Calculated properties

compound	case	method	remark	dissociation energy ΔE_diss (intact molecule → two hydroxyls) [eV]
absorbed moisture (a single H2O, molecular or as two -OH groups) in low-density amorphous InGaZnO₄ at 5.53 g/cc	at a site beside a void where it rests at charge 0 as two hydroxyls, with O bonded to Ga at 1.94 Å, In at 2.27 Å, and O bonded to Zn at 1.94 Å, In at 2.09 Å	DFT (r2SCAN)	a learned potential made the glass; not checked against measurements, and a related check on crystals missed; one site in one model	-0.45